DFT results

| formula | symmetry | method | remark | ΔE_mix vs. Fm-3m Pd and Fm-3m Co [meV/atom] |
|---|---|---|---|---|
| CoPd | P4/mmm | SevenNet-l3i5 (machine-learned potential) | - | 51.47 |
| L12 PdCo3 | - | PBE | doubtful: it includes the strain energy of another functional's geometry | 66.49 |